Simulation summary

Compound, Space group, Method, Result
Ca6Ag2Al, Fmmm, DFT-r2SCAN, imaginary dielectric function ε_2 (interband only) at 3 eV 3.4; imaginary dielectric function ε_2 (interband only) at 5 eV 3.1
Zr6TaZn5, "Immm, no. 71", DFT-r2SCAN, imaginary dielectric function ε_2 (interband only) at 0.5 eV 53; imaginary dielectric function ε_2 (interband only) at 0.75 eV 27; imaginary dielectric function ε_2 (interband only) at 1 eV 29; imaginary dielectric function ε_2 (interband only) at 1.25 eV 28; imaginary dielectric function ε_2 (interband only) at 1.5 eV 26; imaginary dielectric function ε_2 (interband only) at 2 eV 24
Mg6Ga5Sn, "Cmmm, no. 65", DFT-r2SCAN, imaginary dielectric function ε_2 (interband only) at 3 eV 14; imaginary dielectric function ε_2 (interband only) at 5 eV 2.1
MoRhIr2, "Amm2, no. 38", DFT-r2SCAN, imaginary dielectric function ε_2 (interband only) at 0.5 eV 76; imaginary dielectric function ε_2 (interband only) at 0.75 eV 64; imaginary dielectric function ε_2 (interband only) at 1 eV 48; imaginary dielectric function ε_2 (interband only) at 1.25 eV 41; imaginary dielectric function ε_2 (interband only) at 1.5 eV 41; imaginary dielectric function ε_2 (interband only) at 2 eV 46
ThPt3Si, "I4mm, no. 107", DFT-r2SCAN, imaginary dielectric function ε_2 (interband only) at 0.5 eV 28; imaginary dielectric function ε_2 (interband only) at 0.75 eV 38; imaginary dielectric function ε_2 (interband only) at 1 eV 47; imaginary dielectric function ε_2 (interband only) at 1.25 eV 36; imaginary dielectric function ε_2 (interband only) at 1.5 eV 29; imaginary dielectric function ε_2 (interband only) at 2 eV 10
Sr2IrSn8, "P4/mmm, no. 123", DFT-r2SCAN, imaginary dielectric function ε_2 (interband only) at 3 eV 12; imaginary dielectric function ε_2 (interband only) at 5 eV 6.1
Ti2NiAs, "P2_1/m, no. 11", DFT-r2SCAN, imaginary dielectric function ε_2 (interband only) at 3 eV 16; imaginary dielectric function ε_2 (interband only) at 5 eV 9.1
Mg2Pt3Zn, "Cmmm, no. 65", DFT-r2SCAN, imaginary dielectric function ε_2 (interband only) at 0.5 eV 21; imaginary dielectric function ε_2 (interband only) at 0.75 eV 14; imaginary dielectric function ε_2 (interband only) at 1 eV 14; imaginary dielectric function ε_2 (interband only) at 1.25 eV 19; imaginary dielectric function ε_2 (interband only) at 1.5 eV 20; imaginary dielectric function ε_2 (interband only) at 2 eV 15
Ca2Zn3Ga2, C2/m, DFT-r2SCAN, imaginary dielectric function ε_2 (interband only) at 0.5 eV 59; imaginary dielectric function ε_2 (interband only) at 0.75 eV 39; imaginary dielectric function ε_2 (interband only) at 1 eV 35; imaginary dielectric function ε_2 (interband only) at 1.25 eV 29; imaginary dielectric function ε_2 (interband only) at 1.5 eV 27; imaginary dielectric function ε_2 (interband only) at 2 eV 19
Sr3PtGa3Ge2, "P-62m, no. 189", DFT-r2SCAN, imaginary dielectric function ε_2 (interband only) at 3 eV 12; imaginary dielectric function ε_2 (interband only) at 5 eV 6.5
La2MgCu4Zn3, "P-4m2, no. 115", DFT-r2SCAN, imaginary dielectric function ε_2 (interband only) at 3 eV 6.3; imaginary dielectric function ε_2 (interband only) at 5 eV 5.2
PtAuSb, "C2/m, no. 12", DFT-r2SCAN, imaginary dielectric function ε_2 (interband only) at 3 eV 12; imaginary dielectric function ε_2 (interband only) at 5 eV 6.9
Ba2GeSbAs, "P2_1/m, no. 11", r2SCAN+rVV10, imaginary dielectric function ε_2 (interband only) at 0.5 eV 18; imaginary dielectric function ε_2 (interband only) at 0.75 eV 13; imaginary dielectric function ε_2 (interband only) at 1 eV 9.5; imaginary dielectric function ε_2 (interband only) at 1.25 eV 7.1; imaginary dielectric function ε_2 (interband only) at 1.5 eV 5.3; imaginary dielectric function ε_2 (interband only) at 2 eV 7.4
YNi4Ga8, "I4/mmm, no. 139", DFT-r2SCAN, imaginary dielectric function ε_2 (interband only) at 3 eV 16; imaginary dielectric function ε_2 (interband only) at 5 eV 13
MgTiPt14, "P4/mmm, no. 123", DFT-r2SCAN, imaginary dielectric function ε_2 (interband only) at 3 eV 14; imaginary dielectric function ε_2 (interband only) at 5 eV 5.4
MgNiSn, "P4/nmm, no. 129", DFT-r2SCAN, imaginary dielectric function ε_2 (interband only) at 0.5 eV 55; imaginary dielectric function ε_2 (interband only) at 0.75 eV 36; imaginary dielectric function ε_2 (interband only) at 1 eV 14; imaginary dielectric function ε_2 (interband only) at 1.25 eV 8.9; imaginary dielectric function ε_2 (interband only) at 1.5 eV 8.3; imaginary dielectric function ε_2 (interband only) at 2 eV 7.0